First-principles data

We ran HSE06 on the hydrogen interstitial (H_i) in the vicinity of the SiO2–4H-SiC(1-100) interface (2.3 Å into the amorphous SiO2 from interface 1, bonded to 1 O at charge +1, bonded to 1 O at charge -1, Fermi level at the VBM of 4H-SiC, against H2 molecules) (remark: one site in one model; probably a metastable form; the H stays a proton, with its electrons on the stack's own atoms; not checked against measurements) and found that its formation energy (charge 0) is 0.56 eV and its formation energy (charge -1) is 2.06 eV.
We ran transition-state theory on r²SCAN+rVV10 with RPBE's prefactor on a single Cu adatom at a type-A step edge (square microfacet) of Ni(111) (remark: this method missed its lab check on barriers) and found that its rate per path of descending the step by a hop (25 °C) is 1300 s⁻¹, its rate per path of descending the step by a hop (100 °C) is 90000 s⁻¹, its rate per path of descending the step by a hop (250 °C) is 1.1e+07 s⁻¹ and its rate per path of descending the step by a hop (400 °C) is 1.6e+08 s⁻¹.
When the surface reaction RuH(PF2)(PF3)2_ads → RuH(PF3)2_ads + PF2_ads over Ru(0001) is calculated with rev-vdW-DF2 (remark: this method puts whole depositions too far uphill; a bond is so stretched that an adsorbate may be little more than its pieces; a ligand is bound by another atom than usual), the reaction energy (each species adsorbed separately) is 0.38 eV.
When the breaking of the In-P bond in a cluster model of InP, InCl2(H2O)-PH2, on reaction with OH⁻ in the aqueous phase (3 extra explicit H2O, [etchant] = 1 M, hydrolysis pathway) is calculated with ωB97M-V/C-PCM//B3LYP-D4 (remark: this method missed its lab check; includes the metal's uptake of water; the metal may hold too few waters), the Gibbs energy of the reactant complex relative to the separated reactants (25 °C) is -57.9 kJ/mol, the Gibbs energy of the first transition state relative to the separated reactants (3 H transfers, 25 °C) is 39.4 kJ/mol, the Gibbs energy of the intermediate relative to the separated reactants (with the bond whole and no new group other than water on the metal, 25 °C) is -29.6 kJ/mol, the Gibbs energy of the second transition state relative to the separated reactants (In-P breaks, 25 °C) is -24.6 kJ/mol and the Gibbs energy of the product complex relative to the separated reactants (25 °C) is -27.0 kJ/mol.
We ran r2SCAN on an O atom (neighbours Zn at 1.91 Å (which has 4 O), In at 2.05 Å (5 O), In at 2.07 Å (6 O), Zn at 2.44 Å (4 O); 2.58 Å from the defect) at an O vacancy holding two H (charge 0; as two H on metals; the missing O was bonded to 2 In, 1 Ga and 1 Zn; nearest metals Ga at 2.1 Å, In at 2.2 Å, Zn at 2.3 Å, In at 2.5 Å and Zn at 3.2 Å) in InGaZnO4 in the amorphous phase (remark: not checked against measurements; a learned potential made the glass; with the core hole its sign may differ) and found that its initial-state O 1s binding-energy shift (relative to its element's mean in the defect-free film) is -0.80 eV and its initial-state O 1s binding-energy shift (relative to the same atom without the defect) is -0.61 eV.
When *NH3 + *Cl → *NH2 + *HCl over Mo/N-terminated β-phase Mo2N(001) is calculated with optB88-vdW//rev-vdW-DF2 (remark: not checked against measurements; the program warned about an electronic state), the reaction energy (each species adsorbed separately) is 1.75 eV.
We ran r2SCAN on an O atom (neighbours Ga at 1.82 Å (which has 4 O), Zn at 1.89 Å (4 O), In at 2.04 Å (3 O); 3.11 Å from the defect) at an O vacancy (charge +1; the missing O was bonded to 1 In, 1 Ga and 1 Zn; nearest metals In at 1.9 Å, Zn at 2.0 Å, Ga at 2.6 Å, Ga at 3.7 Å and Ga at 3.9 Å) in amorphous In-Ga-Zn oxide (In:Ga:Zn = 1:2:1) (remark: a learned potential made the glass; this form is never the stable one in HSE06) and found that its net s spin on the atom (in its PAW sphere) is 0.005 electrons and its net p spin on the atom (in its PAW sphere) is 0.055 electrons.
When aqueous [Ag(SO4)(H2O)3]⁻ (tetrahedral, singlet, ligand bound by 1 sulfuryl O; ligand, in any protonation state: sulfate) is calculated with ωB97M-V/SMD//B3LYP-D4 with 12 explicit outer waters, the total intrinsic atomic orbital charge on the outer waters is -0.08 e.
When I2 adsorbed on hydroxylated α-cristobalite SiO2(101) with 4.9 single Si–OH groups per nm² (intact molecule, surface coverage 0.61 nm^-2) is calculated with ωB97M-V//r²SCAN+rVV10 (remark: the same calculation in r2SCAN+rVV10 missed its lab check), the adsorption energy (negative if bound) is -0.44 eV.
We ran HSE06 on a germanium-for-nitrogen substitution (Ge_N) in beta-silicon nitride (3-fold Si-coordinated N site, mean distance 1.74 Å, total magnetic moment 1 μB for q = -2 and 0 μB for q = -3) (remark: it has rearranged away from the named sites; one charge is never the lowest (negative U); such energies were too low in their lab check) and found that its vertical photoionization energy (electron release from charge -3) is 2.36 eV and its vertical emission energy if radiative (hole capture at charge -3) is 3.41 eV.
We ran transition-state theory on ωB97M(2)//PBE0-D3(BJ) on the gas-phase reaction SiH4 + HF → SiH3F + H2 (remark: not checked against measurements; the barrier from the reactants' complex may be much higher) and found that its log10 of the rate per molecule in s⁻¹ under 100 Pa of the co-reactant (200 °C) is -10.9, its log10 of the rate per molecule in s⁻¹ under 100 Pa of the co-reactant (300 °C) is -8.2 and its log10 of the rate per molecule in s⁻¹ under 100 Pa of the co-reactant (400 °C) is -6.3.
We ran LAK on r²SCAN geometries on an O atom (bonded to 3 Ga; 3.45 Å from the defect) at interstitial H (charge -1; as a hydroxyl; nearest metals Ga at 2.5 Å, Ga at 2.5 Å, Ga at 2.7 Å, Ga at 3.0 Å and Ga at 3.1 Å) in amorphous indium-gallium oxide (1:5 In:Ga) (remark: such values missed their lab check; a learned potential made the glass; metals trap two of the electrons, and in HSE06 such forms are almost never as stable as charge +1; includes a lasting rearrangement of the glass) and found that its quadrupole coupling C_Q of ¹⁷O is 3.97 MHz.
When an isolated pair of neutral Mg and Cl atoms (lowest electronic state found, head-on collision, by centre-of-mass energy) is calculated with scalar-relativistic r²SCAN (remark: not checked against measurements), the distance of closest approach (at 1 eV) is 1.631 Å, the distance of closest approach (at 3 eV) is 1.559 Å, the distance of closest approach (at 10 eV) is 1.402 Å, the distance of closest approach (at 30 eV) is 1.171 Å, the distance of closest approach (at 100 eV) is 0.846 Å and the distance of closest approach (at 300 eV) is 0.609 Å.
We ran HISS on a water molecule taken up intact or as two OH groups by an amorphous oxide of indium, gallium and zinc in the atomic ratio 5:1:6 (at a site beside a void where it rests at charge 0 as two hydroxyls, with O bonded to Zn at 2.09 Å, In at 2.27 Å, In at 2.30 Å, and O bonded to Zn at 1.96 Å, Zn at 2.05 Å, Zn at 2.23 Å, Fermi level at the conduction band minimum, against water vapour) (remark: a learned potential made the glass; not checked against measurements, and a related check on crystals missed; without dispersion; one site in one model; includes a lasting rearrangement of the glass) and found that its formation energy (charge 0) is -0.55 eV.
We ran RPBE//rev-vdW-DF2 on *SiCl3N(C(CH3)(NCH3))(CH3) → *SiCl2N(C(CH3)(NCH3))(CH3) + *Cl on RuSi(110) (CsCl type, Ru/Si-term.) (remark: not checked against measurements; an adsorbed state has a lower form, perhaps behind a barrier; a lower, chelated state may have been missed) and found that its reaction energy (each species adsorbed separately) is -0.74 eV.
We ran ωB97M-V//PBE0-D3(BJ) on the gas-phase reaction BiPh3 + H2O → BiPh2(OH) + C6H6 (remark: not checked against measurements) and found that its reaction enthalpy at 298 K is -24.6 kJ/mol, its Gibbs energy of reaction at 298 K and 1 bar is -32 kJ/mol, its Gibbs energy of reaction at 500 K and 1 bar is -38 kJ/mol and its Gibbs energy of reaction at 700 K and 1 bar is -45 kJ/mol.